Crystal  System  Functional  Remark  Enthalpy change from reactants to products at 298 K [kJ/mol]  Reaction Gibbs free energy (T = 100 °C, p = 1 bar) [kJ/mol]  Reaction Gibbs free energy (T = 200 °C, p = 1 bar) [kJ/mol]  Reaction Gibbs free energy (T = 300 °C, p = 1 bar) [kJ/mol]  Reaction Gibbs free energy (T = 400 °C, p = 1 bar) [kJ/mol]
gas-phase reaction WCl5 + C6H5OH → W(OC6H5)Cl4 + HCl  second reactant: a molecular model of a phenolic hydroxyl; surface modeled: an oxidised carbon mask, or a resist  ωB97M-V//ωB97X-D3(BJ)  not checked against measurements; strong spin-orbit coupling is left out  -31.1  -24.6  -22.0  -19.5  -16.8